Simulation summary

- α-quartz SiO2(0001) with 9.7 geminal silanols per nm², after adding 5.6 HCl per nm², one impact of a neutral 25 eV Ar atom, incident along the normal, aimed at a point 0.1 Å from the highest Si atom, on a line that passes 1.22 Å from Cl 0.6 Å above the top and 0.10 Å from Si 1.1 Å below the top, slab at 0 K, depths below the host's highest atom, negative above it: r2SCAN molecular dynamics (remark: the total energy wasn't well conserved; one trajectory, not a mean) kinetic energy of the substrate at t = 35.9 fs 10.18 eV, kinetic energy of the substrate at t = 47.9 fs 12.85 eV, kinetic energy of the substrate at t = 94.4 fs 8.68 eV, kinetic energy of the substrate at t = 170.9 fs 9.59 eV, kinetic energy of the substrate at t = 212 fs 8.24 eV, kinetic energy of the substrate at t = 289.3 fs 6.36 eV
- pristine TiN(100), one impact of a neutral 15 eV Ar atom, normal incidence, on a line 1.08 Å from N at the top and 1.12 Å from Ti 0.2 Å below the top, slab at 0 K, depth measured down from the highest host atom, negative above it: r2SCAN molecular dynamics (remark: one trajectory, not a mean) kinetic energy of the substrate at t = 1.3 fs 0.00 eV, kinetic energy of the substrate at t = 8.9 fs 0.00 eV, kinetic energy of the substrate at t = 16.6 fs 0.00 eV, kinetic energy of the substrate at t = 24.4 fs 0.06 eV, kinetic energy of the substrate at t = 33.3 fs 1.26 eV, kinetic energy of the substrate at t = 38 fs 3.00 eV
- Cl-passivated 2×1 Si(100) surface with each dimer atom capped by a single Cl, one impact of a neutral 25 eV Cl atom, perpendicular incidence, path 1.91 Å from one Si lying 1.2 Å below the top and 0.14 Å from a second Si lying 2.5 Å below the top, slab temperature 0 K, depths referenced to the highest host atom, positive downward: r2SCAN molecular dynamics (remark: one trajectory, not a mean) kinetic energy of the substrate at t = 545.4 fs 3.45 eV
- β-Si₃N₄(0001) with 6.0 NH₂ and 6.0 NH per nm², after adding 2.7 HCl per nm², one impact of a neutral 25 eV Ar atom, incident along the normal, on a line that passes 1.67 Å from Cl 1.9 Å above the top and 1.51 Å from H 0.5 Å above the top, slab at 0 K, depths below the host's highest atom, negative above it: r2SCAN molecular dynamics (remark: one trajectory, not a mean) kinetic energy of the substrate at t = 1.2 fs 0.00 eV, kinetic energy of the substrate at t = 7.1 fs 0.00 eV, kinetic energy of the substrate at t = 13 fs 0.01 eV, kinetic energy of the substrate at t = 19 fs 0.18 eV, kinetic energy of the substrate at t = 25.2 fs 1.43 eV, kinetic energy of the substrate at t = 31.8 fs 3.55 eV
- surface-fluorinated monoclinic HfO₂(1̄11) (F areal density 18.3 nm⁻²), one impact of a neutral 50 eV Kr atom, perpendicular incidence, target point 0.1 Å from the highest Hf, line 0.54 Å from F lying 1.8 Å above the top and 0.10 Å from Hf lying at the top, substrate at 0 K, depth zero at the host's highest atom and negative above it: r2SCAN molecular dynamics (remark: one trajectory, not a mean) kinetic energy of the substrate at t = 1.2 fs 0.00 eV, kinetic energy of the substrate at t = 7.3 fs 0.00 eV, kinetic energy of the substrate at t = 13.4 fs 0.07 eV, kinetic energy of the substrate at t = 19.8 fs 2.80 eV, kinetic energy of the substrate at t = 27.6 fs 18.13 eV, kinetic energy of the substrate at t = 36.5 fs 16.97 eV
- clean Mo(110) surface, one impact of a neutral 35 eV Ar atom, impact along the surface normal, target point offset 0.1 Å from the center of the largest top-layer opening, initial lateral distances 1.56 and 1.72 Å to top Mo atoms, substrate temperature 0 K, depths referenced to the highest host atom, positive inward: r2SCAN molecular dynamics (remark: one trajectory, not a mean) kinetic energy of the substrate at t = 34.9 fs 7.03 eV, kinetic energy of the substrate at t = 47.7 fs 16.04 eV, kinetic energy of the substrate at t = 71 fs 14.75 eV, kinetic energy of the substrate at t = 103.4 fs 11.36 eV, kinetic energy of the substrate at t = 132.3 fs 5.71 eV, kinetic energy of the substrate at t = 160.6 fs 7.57 eV
- adsorbate-free amorphous InGaZnO₄, one impact of a neutral 35 eV Ar atom, θ_i = 0°, aim point 0.1 Å off the centre of the largest gap between the top atoms, impact parameters 1.13 Å to O (1.8 Å below the top) and 1.83 Å to Zn (2.4 Å below the top), T = 0 K, depth zero at the host's topmost atom and positive inward: r2SCAN molecular dynamics (remark: one trajectory, not a mean; a learned potential made the glass) kinetic energy of the substrate at t = 351 fs 10.53 eV, kinetic energy of the substrate at t = 392.9 fs 10.15 eV
- Si0.5Ge0.5(100)-(2×1), with one Cl on each dimer atom, one impact of a neutral 15 eV Ar atom, incident along the normal, aimed at a point 0.1 Å from the highest Si atom, on a line that passes 0.64 Å from Cl 1.9 Å above the top and 0.10 Å from Si at the top, slab at 0 K, depths below the host's highest atom, negative above it: r2SCAN molecular dynamics (remark: one trajectory, not a mean) kinetic energy of the substrate at t = 60 fs 9.59 eV, kinetic energy of the substrate at t = 98.3 fs 5.87 eV, kinetic energy of the substrate at t = 182.3 fs 3.62 eV, kinetic energy of the substrate at t = 266.3 fs 4.86 eV, kinetic energy of the substrate at t = 350.3 fs 5.31 eV, kinetic energy of the substrate at t = 434.3 fs 3.75 eV
- monolayer of WSe2, one impact of a neutral 25 eV Kr atom, incident along the normal, on a line that passes 0.51 Å from Se at the top and 1.48 Å from W 1.7 Å below the top, slab at 0 K, depths below the host's highest atom, negative above it: r2SCAN molecular dynamics (remark: one trajectory, not a mean) kinetic energy of the substrate at t = 73.6 fs 11.62 eV, kinetic energy of the substrate at t = 107 fs 10.72 eV, kinetic energy of the substrate at t = 135.2 fs 6.62 eV, kinetic energy of the substrate at t = 161.4 fs 6.29 eV, kinetic energy of the substrate at t = 187.3 fs 7.22 eV, kinetic energy of the substrate at t = 228.5 fs 6.55 eV